PBEsol predicts that B19 RhMo has a density of states within about 0.2 eV of the Fermi level of 0.771 states/eV per atom and a mean Fermi velocity of 5.169 10⁵ m/s.
LAK gives VSr₃PO₈ (space group R3m, #160) a hole mass (harmonic mean over directions) of 2.517 m_e.
PBEsol predicts that Pb2TiSnO6 (space group Pmm2) has a volume of 13.1 Å³/atom.
LDA predicts that the (100) surface of CaPdCuGa2 (space group I-4m2) (6.4 Å film) has a work function of 3.96 eV.
PET-MAD-S 1.6 (machine-learned potential) gives Ag₂PdY₃(110) surface (space group P4/mmm, #123) (film 5.0 angstroms in thickness) a surface energy of 1.01 J/m2.
r²SCAN predicts that Co at the Cu position (CoCu) in rhombohedral β-CuCNS (25% Co doping) has a net spin moment of the cell of 2 μB and a largest spin moment on one atom of 1.779 μB.
r²SCAN+SOC gives the (001) surface of La3PSe2 (space group Immm) (19.2 Å film) a density of states within about 0.2 eV of the Fermi level of 0.449 states/eV per atom.
r²SCAN predicts that Ba₃NF₃(010) surface (space group P2₁/m, #11) (film 6.0 angstroms in thickness) has a calculated band gap of 1.38 eV.
PBEsol gives L12 Co₃V(311) surface (film 5.2 angstroms in thickness) (remark: doubtful) a mean distance to the nearest neighbour of 2.368 Å, a distance between the film's outermost nuclei of 4.041 Å and a shortest distance between two atoms of 2.326 Å.
HSE06 gives a neutral In vacancy (VIn) in BiIn₂Pd₈ (space group P4/mmm, #123) (calculated in a cell of 33 atoms) a density of states within about 0.4 eV of the Fermi level of 0.394 states/eV per atom.
PBEsol+DMFT gives Nb₃S (space group Pm3̄n, #223) a largest lasting moment of a d shell in the paramagnet of 0.000 μB, a largest instantaneous moment of a d shell of 1.715 μB and a mass enhancement of the quasiparticles of 1.088.
rev-vdW-DF2 predicts that Nb at the Mo position (NbMo) (next to 6 Ge and 4 Si) in Mo₂WGe₃Si₃ (space group Cm, #8) (1/6 substitution) (remark: doubtful: it includes the strain energy of another functional's geometry) has a substitution energy of -0.26 eV.
r²SCAN gives N at the C position (NC) in Mo₂CaGe₂C (space group P4/mmm, #123) (1/4 substitution) a substitution energy of -1.11 eV.
LDA gives Cd at the Ca position (CdCa) in Ni₂HfCa (space group P4/mmm, #123) (25% Cd doping) a density of states within about 0.4 eV of the Fermi level of 0.601 states/eV per atom.
HSE06+D3 gives Ga₄In₂SeS₅ (space group Cm, #8) a volume of 24.2 Å³/atom.
PBEsol gives ordered Rb₀.₅Na₀.₅PbAs (space group P3m1, #156) a bulk modulus of 24 GPa.
r²SCAN predicts that Pd₇ScAs₂(100) surface (space group I4/mmm, #139) (film 8.0 angstroms in thickness) has a mean distance to the nearest neighbour of 2.530 Å, a distance between the film's outermost nuclei of 6.180 Å and a shortest distance between two atoms of 2.433 Å.
HSE06 gives a (100) film of CaFe2SiP (about 8 Å thick) (remark: doubtful) a work function of 3.80 eV.
PBEsol predicts that GaV₂C (space group R3m, #160) has a density of states within about 0.4 eV of the Fermi level of 0.530 states/eV per atom.
r²SCAN gives In₂PdNiSr₂ (space group Pmn2₁, #31) a mean distance from Ni to its 9 nearest neighbours of 3.024 Å.
PBEsol predicts that Hg at the In position (HgIn) in SnInAu (space group F4̄3m, #216) (1/8 substitution) (remark: doubtful) has a density of states within about 0.4 eV of the Fermi level of 0.334 states/eV per atom.
SCAN+rVV10 predicts that Al₂ZnW(100) surface (space group I4̄m2, #119) (film 5.5 angstroms in thickness) has a density of states within about 0.2 eV of the Fermi level of 0.774 states/eV per atom.
r²SCAN predicts that a neutral Sc vacancy (VSc) in ScYLa₂ (space group Cm, #8) (calculated in a cell of 36 atoms) has a density of states within about 0.4 eV of the Fermi level of 1.383 states/eV per atom.
PBEsol gives a neutral As vacancy (VAs) in La₂AsTe (space group R3̄m, #166) (28 atoms per supercell, pure elements as reference) a formation energy of 3.99 eV.
r²SCAN+SOC gives Pd₂BaGe (space group P6₃/mmc, #194) a density of states within about 0.4 eV of the Fermi level of 0.539 states/eV per atom.
PBEsol+DMFT predicts that cobalt(0001) surface (space group P6/mmm, #191) (film 3.2 angstroms in thickness) has a largest lasting moment of a d shell in the paramagnet of 1.604 μB, a largest instantaneous moment of a d shell of 1.880 μB and a mass enhancement of the quasiparticles of 4.777.
LDA gives Ag₂Au₇(0001) surface (space group P3̄1m, #162) (film 14.2 angstroms in thickness) a calculated band gap of 0.00 eV.
PET-MAD-S 1.6 (machine-learned potential) predicts that Ru₂WTa₃ (space group P4/mmm, #123) has a formation energy of -0.31 eV/atom.
WC gives La₄CaN₄(100) surface (space group I4/m, #87) (film 8.2 angstroms in thickness) a work function of 1.36 eV.
optB88-vdW predicts that PtSnNb2S8 (space group Pm) (remark: doubtful: it includes the strain energy of another functional's geometry) has a formation energy of -0.81 eV/atom.
optB86b-vdW gives Pd₄TiZrHfAs₄ (space group P1, #1) a calculated gap between filled and empty levels of 0.000 eV.
PET-OMat-S (machine-learned potential) predicts that Zr at the Hf position (ZrHf) (9-fold site) in PtMoHf₂Si₂ (space group Pmn2₁, #31) (1/8 substitution) has a substitution energy of -0.13 eV.